Calculated properties

We ran PBEsol on r2SCAN+rVV10 geometries on a free-standing (010) film of 6 cation layers cut from polar orthorhombic (Pca21) ZrO2 (polar axis c, with 4 H2O taken up on each face per 27 Å² cell) (remark: not checked against measurements; some molecules are loosely bound and turn easily; sensitive to the arrangement of H) and found that its absolute difference in E_vac between the top and bottom surfaces is 1.39 eV.
We ran r2SCAN+rVV10 on a free-standing (111) film of 5 cation layers cut from monoclinic (P21/c) HfO2 (with 6 H2O taken up on each face per 49 Å² cell) (remark: not checked against measurements; some molecules are loosely bound and turn easily; sensitive to the arrangement of H) and found that its absolute difference in E_vac between the top and bottom surfaces is 0.01 eV and its IP − IP_bare (each from the bulk valence band edge and averaged over both faces) is -1.35 eV.
We ran PBEsol on r2SCAN+rVV10 geometries on an unsupported 5-cation-layer Hf0.5Zr0.5O2 (101) slab cleaved from the tetragonal P42/nmc phase (3.6 × 3.6 × 5.2 Å cell setting, Hf/Zr ordered in alternate layers, substitutional NH on 2 O site(s) per 45 Å² of each surface) (remark: not checked against measurements; sensitive to the arrangement of H) and found that its absolute difference in E_vac between the top and bottom surfaces is 0.03 eV.
We ran PBEsol on r2SCAN+rVV10 geometries on an isolated slab of 10 cation layers cleaved from bulk rutile TiO2 (P42/mnm) along the (001) plane (2 by 2 cell, each surface having taken up 8 H2O for every 84 Å²) (remark: not checked against measurements; sensitive to the arrangement of H) and found that its absolute difference in E_vac between the top and bottom surfaces is 0.01 eV.